First-principles data

Within LC-ωPBE-D3(BJ)/SMD//B3LYP-D4 with no outer waters and a literature proton hydration energy, [Sc(NO3)(H2O)5]2+ = [Sc(NO3)(OH)(H2O)4]+ + H+ (aqueous) (ligand, in any protonation state: nitrate) (remark: the same calculation in ωB97M-V/SMD missed its lab check; the method's mean absolute error on like measurements is 4.1 log units) is found to have an acid dissociation constant (pKa) at 25 °C of 2.3.
the aqueous deprotonation reaction [Mn(H3SiO4)(H2O)5]⁺ → [Mn(H3SiO4)(OH)(H2O)4] + H⁺ (ligand, in any protonation state: silicate) was studied in PBE0-D3(BJ)/SMD//B3LYP-D4 with 12 explicit outer waters (remark: the same calculation in ωB97M-V/SMD missed its lab check; the method's mean absolute error on like measurements is 2.2 log units), where its acid dissociation constant (pKa) at 25 °C equals 8.1.
Within ωB97M-V/C-PCM//B3LYP-D4 with no outer waters and a literature proton hydration energy, the conversion of [Bi(C6H5O7)(H2O)4] to [Bi(C6H4O7)(H2O)3]⁻ in water by H⁺ dissociation coupled with H2O elimination (ligand, in any protonation state: citrate) (remark: the same calculation in ωB97M-V/SMD missed its lab check) is found to have an acid dissociation constant (pKa) at 25 °C of 7.1.
Within PBE0-D3(BJ)/SMD//B3LYP-D4 with 12 explicit outer waters, the deprotonation of [Cr(C6H5O7)(H2O)3] to [Cr(C6H5O7)(OH)(H2O)2]⁻ and H⁺ in aqueous solution (ligand, in any protonation state: citrate) (remark: the same calculation in ωB97M-V/SMD missed its lab check; the method's mean absolute error on like measurements is 2.2 log units) is found to have an acid dissociation constant (pKa) at 25 °C of 6.8.